First-principles data

Formula	Space group	System	Theory	Remark	Result	experimental value
Ge4Se3Te	-	sheet	LDA	-	ionization energy 4.40 eV	-
monoclinic HfGeO₄	No. 7	-	HSE06@PBE	-	calculated bandgap energy 5.51 eV	-
orthorhombic MgSnPSb	No. 24	-	HSE06	-	volumetric mass density 4.197 g/cm3; mean nearest-neighbour distance 2.621 Å; a-axis length 6.106 Å; cell parameter along the b axis 6.278 Å; cell length c 12.21 Å; ⟨d⟩ from the Sb site to its 4 NNs 2.784 Å	-
tetragonal CaFeSb₂	No. 129	under 3 GPa pressure	optB86b-vdW+SOC	-	total magnetic moment per atom 0.00 μB per atom	-
rhombohedral MgGd₃O	No. 166	-	PBEsol	-	Debye temperature Θ_D from the average sound velocity 277.1 K	-
CClN	I4mm	at 1.5 GPa	rVV10	-	hole effective mass (harmonic mean over directions) 1.323 m₀	-
HfMoZr4N6	Pm	-	HISS+SOC	-	calculated bandgap energy 0.00 eV	-
tetragonal SnSi₄	No. 141	cell parameters taken from GeSi₄	HSE06	-	elastic stiffness constant C33 174.6 GPa; elastic stiffness constant C44 66.49 GPa; Poisson's ratio (Voigt–Reuss–Hill average) 0.303; longitudinal acoustic velocity (polycrystalline average) 7.264 km s⁻¹; isotropic aggregate V_S 3.865 km s⁻¹; Debye temperature Θ_D from the average sound velocity 468.9 K	-
orthorhombic Pb₃MgS₄	No. 65	-	PBEsol	-	incompressibility 63 GPa	-
rhombohedral SrMg₂P₂O₈	No. 148	cell parameters taken from SrMg₂As₂O₈	HSE06	-	mean nearest-neighbour distance 1.734 Å; ⟨d⟩ from the P site to its 4 NNs 1.550 Å	-
orthorhombic Sc₂IrCrO₈	No. 65	-	PBEsol	-	ΔH_f -2.18 eV/atom	-
Cu6Hf2TaAs6	P-31m	+1.5% biaxial strain in the (11-20) plane	PBEsol	-	density of states N(E) averaged over approximately E_F ± 0.4 eV 0.362 states/eV per atom; total energy per atom referenced to zero strain 3.733 meV/atom; average in-plane stress (σ_xx + σ_yy)/2 (tensile > 0) 2.482 GPa	-
trigonal Hf₂TeSe₆	No. 162	-	HSE12	-	calculated bandgap energy 2.19 eV	-
hexagonal UHg₂	No. 191	-	PBEsol	-	a-axis length 5.061 Å; cell length c 2.957 Å; volumetric mass density 16.18 g/cm3; mean nearest-neighbour distance 2.934 Å; shortest bond length from U to its first coordination sphere 2.957 Å; longest U bond length in the first coordination shell 3.275 Å	a = 4.99, c = 3.23 Å (C32), density = 15.29 g/cm³ (hexagonal)
cubic Ni₂SiO₄	No. 227	-	HSE06	-	calculated bandgap energy 4.61 eV	-
trigonal TiV₅	No. 164	-	SCAN	-	calculated bandgap energy 0.00 eV	-
perovskite KNiF3	Pm-3m	-0.75% biaxial strain in the (001) plane	WC	-	total magnetic moment per atom 0.00 μB per atom	-
orthorhombic SrScAgTe₃	No. 63	-	TASK	-	calculated bandgap energy 0.99 eV	-
antiperovskite Sr3SnO	Pm-3m	-	TPSS	-	calculated bandgap energy 0.00 eV	-
rhombohedral Cd₅Zn₂Se₃Te₄	No. 160	+3.38% [11̄00]/[112̄0] shear strain	r²SCAN	-	total energy per atom referenced to zero strain 2.137 meV/atom; shearing stress 0.661 GPa	-
orthorhombic InAl₅P₆	No. 21	-	r²SCAN	-	longest P bond length in the first coordination shell 2.525 Å	-
tetragonal TiIr₃Ga₂	No. 123	under 5 GPa pressure	r²SCAN	-	atomic volume 13.9 Å³/atom	-
Ta2Ga3	P-1	-	PBEsol	doubtful: it relaxed to a cell whose proportions differ from the given one's by over 8%	density of states N(E) averaged over approximately E_F ± 0.2 eV 0.404 states/eV per atom	-
rhombohedral Al₂PAs	No. 160	-	GW (G0W0@r2SCAN)	-	calculated bandgap energy 2.22 eV	-